| Formula | Symmetry | Case | Theory | Remark | Result |
|---|---|---|---|---|---|
| RuCoAl | Cmcm, no. 63 | - | MACE-MPA-0 (machine-learned potential) | - | formation energy per atom -0.21 eV per atom |
| In4Ga3AlAs8 | P-4m2 | +3% uniaxial strain along [110] | HSE06 hybrid DFT | - | calculated smallest direct gap 0.722 eV; E(ε) − E(0) 4.715 meV per atom; longitudinal stress in uniaxial tension (+) or compression (−) 2.082 GPa |
| BaBiS3 | Pm-3m, no. 221 | - | HSE12 | - | average DOS within approximately ±0.2 eV of the Fermi level 0.174 states/eV per atom; VRH shear modulus G 30.38 GPa; polycrystalline Young's modulus (Hill) 77.66 GPa; single-crystal elastic constant C11 114.1 GPa; single-crystal elastic constant C12 30.42 GPa; single-crystal elastic constant C44 24.47 GPa |
| MgBeHg2Te4 | P3m1, no. 156 | - | PET-MAD-S 1.6 (machine-learned potential) | - | single-crystal elastic constant C44 12.74 GPa; Voigt-Reuss-Hill Poisson ratio ν_VRH 0.338; polycrystalline longitudinal sound velocity 3.132 km/s; transverse sound velocity v_t of the polycrystalline aggregate 1.550 km/s; Θ_D (elastic) 163.4 K |
| In4AlAs5 | Cm | -0.75% biaxial strain in the (100) plane | MACE-MPA-0 (machine-learned potential) | - | volume per atom 28.0 Å³/atom |
| Ti6W5Co | Immm, no. 71 | - | SevenNet-l3i5 (machine-learned potential) | without LO-TO splitting | ω_max(Γ) 251 1/cm |
| Ba2PVN4 | P4mm, no. 99 | - | r2SCAN meta-GGA | - | cell length a 3.968 angstrom; unit-cell parameter c 7.683 angstrom; calculated density 5.662 g cm⁻³; mean nearest-neighbour (NN) spacing 2.057 angstrom |
| Cu4PbSiS4Se2 | Cm, no. 8 | under biaxial strain of -2.4% in the (001) plane | HISS | doubtful | calculated energy gap 0.31 eV |
| ZrSeTe | P2/m, no. 10 | - | rev-vdW-DF2 | doubtful: it relaxed to a cell whose proportions differ from the given one's by over 8% | volume per atom 27.8 Å³/atom |
| ordered Ag2Si0.5Ge0.5S3 | P1, no. 1 | under uniaxial strain of -2% in the [100] direction | MACE-MPA-0 (machine-learned potential) | - | volume per atom 22.2 Å³/atom |
| ordered W0.25Mo0.75S1.75Te0.25 | P3m1, no. 156 | - | r2SCAN+D3(BJ) | - | calculated density 6.088 g cm⁻³; mean nearest-neighbour (NN) spacing 2.432 angstrom; cell length a 3.210 angstrom; unit-cell parameter c 25.17 angstrom; average distance from the W site to its 6 nearest neighbors 2.415 angstrom |
| PtSbS | P2_13, no. 198 | pressure: 6 GPa | GGA-PBEsol | doubtful | refractive index at 589 nm 3.638; imaginary refractive index (589 nm) 1.770; refractive index at 193 nm 1.843 |